Calculated properties

compound & space group & system & method & remark & electron effective mass m* [m0] & measured \\
\hline
Sn$_{2}$ZrPbO$_{6}$ & P4mm & at a pressure of 7.5 GPa & SCAN & - & 0.33 & - \\
tetragonal silver gallium sulfide & - & biaxial ε$_{∥}$ = -0.8%, (100) plane & r2SCAN meta-GGA & - & 0.18 & - \\
PbHfO3 & Ima2 & +3% shear strain between [001] and [010] & r2SCAN meta-GGA & - & 0.42 & - \\
ordered ZnGa$_{1.5}$Al$_{0.5}$O$_{4}$ & R$\bar{3}$m & +3.6% [1$\bar{1}$00]/[0001] shear strain & DFT-LDA & - & 0.27 & - \\
RbCuF$_{6}$ & R$\bar{3}$ & - & r²SCAN+rVV10 & doubtful & 4.79 & - \\
ordered CdGe$_{0.5}$Si$_{0.5}$N$_{2}$ & I$\bar{4}$2m & biaxial ε$_{∥}$ = -1.5%, (001) plane & mBJ & - & 0.24 & - \\
MgLi2SnS4 & I-42m & - & DFT (PBEsol) & - & 0.32 & - \\
Rb2NaFeBr6 & Fm-3m & - & vdW-DF2 & not the ground state; doubtful & 2.77 & - \\
rock-salt barium oxide & Fm$\bar{3}$m & +3% [001]/[110] shear strain & HSE06 hybrid DFT & doubtful & 0.49 & unstrained BaO (phase not stated): electron mass = 0.86 m_e (500 to 700 K, polaron, Hall mobility) \\
CaInNO & Pca2$_{1}$ & - & r2SCAN meta-GGA & - & 0.28 & - \\
MgGa$_{2}$SiN$_{4}$ & I$\bar{4}$2m & - & DFT (PBEsol) & - & 0.27 & - \\
wurtzite CdSe & P63mc & +2.4% uniaxial strain along [1-100] & r2SCAN meta-GGA & - & 0.10 & unstrained CdSe (wurtzite, P63mc): electron mass = 0.13 m_e (300 K) \\